First-principles data

According to rev-vdW-DF2//r2SCAN+rVV10, tetrakis(dimethylamido)hafnium adsorbed on a full inhibitor layer of diethyl sulfide (bound by Et2S → C2H5S* + C2H5*; 2.5 per nm²) on clean (0001) facet of Ru (1.57 nm² supercell) (remark: not checked against measurements) has an energy change on adsorption of the intact molecule (negative if bound) of -0.74 eV.
At the HSE06-D3(BJ)//r2SCAN+rVV10 level, 1,2,4-triazole adsorbed on amorphous HfO2 surface bearing 6.7 OH groups per nm² (1.19 nm² supercell) (remark: not checked against measurements; one patch of a glass that a learned potential made) shows an energy change on adsorption of the intact molecule (negative if bound) of -1.51 eV.
At the HSE06-D3(BJ)//r2SCAN+rVV10 level, dimethylbis(methylcyclopentadienyl)hafnium adsorbed on a full inhibitor layer of acetic acid (bound by AcOH + NH2* → C2H3O2* + NH3; 4.3 per nm²), less one molecule per cell, on non-crystalline Si3N4 with 4.3 surface NH2 and 4.3 surface NH per square nanometer (1.16 nm² supercell) (remark: not checked against measurements; crowded by its periodic images; one patch of a glass that a learned potential made; the slab has a lower form) shows an energy change on adsorption of the intact molecule (negative if bound) of -0.98 eV.
At the rev-vdW-DF2//r2SCAN+rVV10 level, HfCl4 adsorbed on a full inhibitor layer of butanethiol (bound by BuSH → C4H9S* + ½ H2; 5.6 per nm²) on clean TiN(100) surface (1.78 nm² supercell) (remark: not checked against measurements; the reference layer relaxed to a lower form) shows an energy change on adsorption of the intact molecule (negative if bound) of -0.28 eV.
At the optB88-vdW//r2SCAN+rVV10 level, dichlorobis(cyclopentadienyl)hafnium adsorbed on a full inhibitor layer of acetylacetone (enol) (bound by Hacac → C5H7O2* + ½ H2; 2.7 per nm²) on clean (110) facet of W (1.48 nm² supercell) (remark: not checked against measurements) shows an energy change on adsorption of the intact molecule (negative if bound) of -0.66 eV.
At the HSE06-D3(BJ)//r2SCAN+rVV10 level, MoCl5 adsorbed on a full inhibitor layer of aniline (bound by aniline + OH* → C6H6N* + H2O; 4.5 per nm²) on amorphous Al2O3 with 7.2 OH per nm² (1.11 nm² cell) (remark: not checked against measurements; its electronic state is in doubt; one patch of a glass that a learned potential made; the slab has a lower form) shows an energy change on adsorption of the intact molecule (negative if bound) of -0.61 eV.
At the r2SCAN+rVV10 level, MoCl5 adsorbed on a full inhibitor layer of tris(dimethylamino)(methyl)silane (bound by SiMe(NMe2)3 + H* → SiC5H15N2* + C2H7N; 1.4 per nm²), less one molecule per cell, on amorphous SiO2 surface bearing 4.1 OH groups per nm² (1.45 nm² supercell) (remark: not checked against measurements; one patch of a glass that a learned potential made; the slab has a lower form) shows an energy change on adsorption of the intact molecule (negative if bound) of -1.32 eV.
At the r2SCAN+rVV10 level, bis(tert-butylimido)bis(dimethylamido)molybdenum adsorbed on a full inhibitor layer of butanethiol (bound by BuSH → C4H9S* + ½ H2; 5.9 per nm²) on bare Mo(110) (1.54 nm² cell) (remark: not checked against measurements) shows an energy change on adsorption of the intact molecule (negative if bound) of -0.67 eV.
At the optB88-vdW//r2SCAN+rVV10 level, (cyclopentadienyl)tris(dimethylamido)hafnium adsorbed on a full inhibitor layer of methanesulfonic acid (bound by MeSO3H → CH3SO3* + ½ H2; 5.4 per nm²), less one molecule per cell, on clean (111) facet of Cu (1.48 nm² supercell) (remark: not checked against measurements; the reference layer relaxed to a lower form) shows an energy change on adsorption of the intact molecule (negative if bound) of -1.06 eV.